[DFT (PBEsol)] Ca₂Ni₄ZnP₃ (C222), substitutional Se impurity at the P site (SeP) (5-fold site), 1 out of 9: density of states within about 0.4 eV of the Fermi level = 0.523 states/eV per atom
[HSE06 hybrid DFT] V₂Mo₂Al₃ (R3̄m), substitutional W impurity at the Mo site (W_Mo), 1 out of 8: density of states within about 0.4 eV of the Fermi level = 0.472 states/eV per atom
[DFT (PBEsol)] Ba₂ZrCrO₆ (I4/mmm), neutral O vacancy (VO), 30-atom simulation cell: density of states within about 0.4 eV of the Fermi level = 0.295 states/eV per atom, spin polarisation near the Fermi level = 99.50 %, net spin moment of the cell = 8 μB, largest spin moment on one atom = 2.157 μB
[DFT-LDA] Co₃NiMn₄ (Im3̄m): density of states within about 0.4 eV of the Fermi level = 1.063 states/eV per atom, spin polarisation near the Fermi level = 39.91 %, largest spin moment on one atom = 2.841 μB